Simulation summary

Q: What does PBE0-D3(BJ) on r2SCAN+rVV10 geometries give for the reaction Si-O + CH3OH → Si-OCH3 + H-O of one molecule with one Si-O bond in Si₂N₂O (amorphous) (mean from a sample of 3 typical bonds) (remark: barely checked against measurements; a learned potential made the glass; probably about 0.2 eV too low, to judge by coupled cluster on molecules; at some sites the attacked bond doesn't fully break; at some sites a higher saddle may lie on the way; at some sites it includes the molecule's move from another atom, where it may react more easily)?
A: The energy barrier relative to the most stable pre-reaction complex at the bond is 2.29 eV.